Simulation summary

We ran DFT-HSE06 on NiFeVO4 (Imma) and found that its magnetic moment is 0.14 μB/atom. Experiment gives NiFeVO4 (spinel, Fd-3m) a saturation moment per atom of 0.1 μB (0 K).
When CsTlAl2O4 (F-43m) is calculated with DFT-HSE06, the magnetic moment is 0.00 μB/atom.
When Ta8GeTe2 (I4/mmm) is calculated with DFT-PBE, the magnetic moment is 0.00 μB/atom.
We ran DFT-r2SCAN on Ce4NiSb4 (Immm) and found that its magnetic moment is 0.43 μB/atom.
When RbNaFeO3 (Cmcm) is calculated with r2SCAN+U, the magnetic moment is 0.00 μB/atom.
When Sr3Ti2Tc2O11 (Cmm2) is calculated with r2SCAN+U, the magnetic moment is 0.00 μB/atom.
We ran DFT-r2SCAN on RbKS (P-43m) and found that its magnetic moment is 0.00 μB/atom.
When ErIrPtSi2 (P4/nmm) is calculated with DFT-PBE (remark: 4f moments left out), the magnetic moment is 0.00 μB/atom.